Calculated properties

Crystal  Space group  Case  Method  Remark  Result  experimental value
AsB₂N  Cm  -  PBE  -  volume 10.9 Å3/atom  -
Mg₂O₄Pb  Fd3̄m  -  PBE  -  formation energy from the elements -1.95 eV per atom  -
Na2HgSI  P4/mmm  -  PET-OMAD-S (machine-learned potential)  -  K0 23 GPa  -
GaIn₅Se₆  Cm  -  SevenNet-l3i5+D3(BJ) (machine-learned potential)  -  Hill-averaged shear modulus GH 12.19 GPa; aggregate Young's modulus Y (VRH) 32.07 GPa; ν_VRH 0.315  -
Al₅AsGaP₅  Pmm2  -  PBE  -  density 2.824 g/cm^3; nearest-neighbor distance averaged over all atoms 2.390 angstrom; a 3.922 angstrom; unit-cell parameter b 11.77 angstrom; lattice parameter c 5.534 angstrom; mean As–neighbor distance (4 nearest neighbors) 2.457 angstrom  -
CdGeP₂ chalcopyrite  -  -  GLLB-SC  -  electron effective mass 0.10 mₑ  -
TaNbC2  P4/mmm  Hf substituting for Nb, 1 in 8  PBEsol  -  a 3.149 angstrom; lattice parameter c 4.455 angstrom; mean dopant-site bond length (CN = 6) 2.240 angstrom; change in cell volume per atom 0.580 %  -
Al₃BGaInP₆  Cm  -  PBEsol  -  mean Ga–neighbor distance (4 nearest neighbors) 2.324 angstrom; mean B–neighbor distance (4 nearest neighbors) 2.098 angstrom  -
Ge₂Si₅  R3̄m  Ga-on-Ge substitution (GaGe) (next to 1 Ge and 3 Si), doped with 8.33% gallium  PBEsol  -  a 3.888 angstrom; lattice parameter c 66.49 angstrom; mean dopant-site bond length (CN = 4) 2.389 angstrom; change in cell volume per atom -0.009 %  -
AlInO₃  R3  -  PBEsol  -  density 5.811 g/cm^3; nearest-neighbor distance averaged over all atoms 1.956 angstrom; a 5.251 angstrom; lattice parameter c 13.63 angstrom; mean In–neighbor distance (3 nearest neighbors) 2.110 angstrom  -
GaLaMg  P6̄2m  -  PBE  -  K0 50 GPa  -
ordered HfGe₀.₅Si₀.₅O₄  I4̄m2  neutral Hf vacancy (VHf) (site 2 of 2), cell size N_atoms = 48  PBEsol  -  net spin magnetisation per cell 4 μB; maximum local spin moment 0.311 μB  -
AgAl₆Ni₃  P3̄m1  -  PBEsol  -  formation energy from the elements -0.45 eV per atom  -
In2AsP  P-4m2  Te substituting for P, 1 in 8  PBEsol  -  calculated occupied-unoccupied gap 0.000 eV  -
MgSc  P4/mmm  -  PBE  doubtful: it includes the strain energy of another functional's geometry  enthalpy of mixing ΔH_mix with respect to pure P63/mmc scandium and P63/mmc magnesium -41.24 meV per atom  -
O₂Si  Pna2₁  (100) facet, film thickness 10.2 Å  r2SCAN  -  E_vac − E_CBM 4.27 eV  O2Si (amorphous): electron affinity = 0.9 eV (298 K)
Al2O3  -  (0001) film, about 9 Å thick, with Sc for the outermost Al  HSE06  -  calculated VBM–CBM gap 2.71 eV  -
Al₃Cu₂  P3̄m1  (101̄1) facet, film thickness 8.8 Å  EAM (force field)  -  γ_surf 1.13 J m⁻²  -
Heusler Ni2MnSn  Fm-3m  Sb substituting for Sn, 25% Sb  RPBE  -  average DOS within approximately ±0.4 eV of the Fermi level 0.619 states/eV per atom; spin polarization near EF -25.24 %; net spin magnetisation per cell 15.82 μB; maximum local spin moment 3.515 μB  -
ferroelectric LiNbO₃  -  (112̄0) facet, film thickness 7.6 Å  PBEsol  doubtful: it includes the strain energy of another functional's geometry  γ_surf 1.32 J m⁻²  -
Ge₄HfSi₂Ta₂  P2  -  rev-vdW-DF2  -  formation energy from the elements -0.32 eV per atom  -
CSiTi₂  Imm2  -  PBEsol  -  average DOS within approximately ±0.2 eV of the Fermi level 0.891 states/eV per atom; Fermi velocity averaged over the Fermi surface 2.086 10⁵ m/s  -
Ge₂S₂Sc₂Se₃  P3̄m1  -  HSE06  doubtful: it includes the strain energy of another functional's geometry  ΔH_mix relative to Sc₂Ge₂Se₅ (P3̄m1) and Sc₂Ge₂S₅ (P3̄m1) 18.46 meV per atom  -
Al₃GaIn₂N₆  P3m1  Ge-on-N substitution (GeN) (site 6 of 6), 1 in every 18 substituted  r²SCAN+D3(BJ)-ATM  doubtful: it includes the strain energy of another functional's geometry  substitutional energy 5.20 eV  -